We ran r2SCAN on HSE06 geometries on manganese incorporated on the hafnium sublattice in baddeleyite-type hafnium oxide (charge -1, spin 2, about C1 symmetry, nucleus: Mn with 6 O at 1.88 to 2.26 Å, part of the defect and with the most spin) and found that its net unpaired spin inside the atomic Voronoi polyhedron is 3.795 electrons.